Calculated properties

[HSE06 ΔSCF on r2SCAN+rVV10 geometries] OH-terminated amorphous SiO₂ (4.1 OH nm⁻²), N atom (in a molecule with no bond to the surface; bonded to H, N and C) of intact adsorbed benzotriazole, coverage 0.69 per nm² (remark: not checked against measurements; one small patch, and a learned potential made the glass; the surface is metastable, as it has a lower form): core-level N 1s binding-energy shift (relative to N bonded to H, C and N in gaseous benzotriazole) = 0.09 eV
[r2SCAN ΔSCF] beta-Si₃N₄ (space group #176), As substitutional on Si, charge -1, atom: N with 2 Si at 1.62 Å, 1.8 Å from the defect (remark: such values missed their lab check): core-level N 1s binding-energy shift (relative to the same site in the perfect crystal) = -3.08 eV, core-level N 1s binding-energy shift (relative to the mean over N's sites in the perfect crystal) = -3.38 eV, initial-state part of the N 1s shift (relative to the same site in the perfect crystal) = -2.91 eV, final-state (screening) part of the N 1s shift (relative to the same site in the perfect crystal) = -0.17 eV
[PBEsol ΔSCF on r2SCAN+rVV10 geometries] amorphous HfO2 with 6.7 OH per nm², N atom (bonded to 2 C and Zr; one of 2 alike) of intact adsorbed Zr(NMe2)4, coverage 0.84 per nm² (remark: not checked against measurements; one small patch, and a learned potential made the glass; at best metastable, as a reacted form is lower; a bond of the surface opens): core-level N 1s binding-energy shift (relative to N bonded to 2 C and Zr in gaseous Zr(NMe2)4) = -0.70 eV